Computed values

Within GGA-PBEsol, CsPdO$_{6}$I [P312] is found to have a c$_{33}$ of 58.65 GPa, a c$_{44}$ of 12.24 GPa, a VRH Poisson's ratio of 0.312, a longitudinal sound speed in the polycrystalline material of 4.161 km s⁻¹, a polycrystalline transverse sound velocity of 2.177 km s⁻¹ and a Debye temperature from elastic constants of 280.0 K.
Within HSEsol, Hf2VS4Te2 [P3m1] is found to have a net magnetization of 0.2 μB/atom.
Within r²SCAN, Ni$_{8}$Zr$_{5}$Ti$_{3}$ [I4/mmm] (sheared by +1.5% between the [100] and [001] axes) is found to have an average nearest-neighbour interatomic distance of 2.634 angstrom, a d$_{min}$(Zr–first shell) of 2.587 angstrom and a longest center-to-vertex distance in the Zr coordination polyhedron of 3.154 angstrom.
TiMnCoGa [F-43m] (ε$_{biax}$ = -1.6% in the (001) plane) was studied in r²SCAN (remark: doubtful), where its mean density of states in a window of roughly ±0.2 eV centred on E$_{F}$ equals 0.856 states/eV per atom, its Fermi-surface average of v$_{F}$ equals 2.188 10⁵ m/s, its spin polarization near the Fermi level equals -35.66 %, its largest atomic spin magnetic moment equals 3.436 μ_B, its total energy per atom referenced to zero strain equals 1.912 meV/atom and its average in-plane normal stress (+ tensile, − compressive) equals -1.154 GPa.
B4SbAsP2 [Pm] (+3% shear strain between [010] and [001]) was studied in HSE, where its electron band mass equals 0.30 m₀.
Within HSE, Cd$_{6}$S$_{2}$Se$_{3}$Te [Cm] (ε$_{biax}$ = -0.8% in the (001) plane) is found to have a longest center-to-vertex distance in the Se coordination polyhedron of 2.684 angstrom and a strain perpendicular to the (001) plane of 0.926 %.
2H-NbSe2 [P63/mmc] (+2% uniaxial strain along [11-20]) was studied in r2SCAN+D3(BJ), where its calculated bandgap energy equals 0.0 eV. Experiment gives unstrained NbSe2 (2H, P63/mmc) a band gap of 0 eV (a metal, no gap).
Within mBEEF, D019 WIr3 [P63/mmc] (+2.25% shear strain between [11-20] and [1-100]) is found to have a mean density of states in a window of roughly ±0.2 eV centred on E$_{F}$ of 0.518 states/eV per atom.
Within GGA-PBEsol, Ga$_{4}$TaNb$_{3}$O$_{16}$ [C2] (uniaxially strained by -2.4% along [001]) is found to have a volume per atom of 10 Å³ per atom.
MgSnB$_{4}$ [P6/mmm] was studied in PET-MAD-S 1.6 (machine-learned potential), where its enthalpy of formation equals 0.2 eV/atom.
Ag$_{6}$AsPSe$_{8}$ [Pm] was studied in r²SCAN, where its volume per atom equals 25 Å³ per atom.
Within CAM-B3LYP, KBaBi [F-43m] is found to have a volume per atom of 49 Å³ per atom.